{"compound": "pristine TiN(100)", "system": "reaction Hf(NMe2)4 → C8H23HfN4* + H* (by C-H scission, on the surface's metal atoms; Hf(NMe2)4 = tetrakis(dimethylamido)hafnium) at a full inhibitor layer of bis(dimethylamino)dimethylsilane (bound by SiMe2(NMe2)2 → SiC4H12N* + C2H6N*; 1.1 per nm²), less one molecule per cell,, supercell area of 1.78 nm²", "method": "r²SCAN+rVV10", "Bader atomic charge of the Ti atom taking part in the reaction, at the transition state [e]": 1.78, "Bader atomic charge of the C atom taking part in the reaction, at the transition state [e]": -0.02, "Bader atomic charge of the H atom taking part in the reaction, at the transition state [e]": -0.21}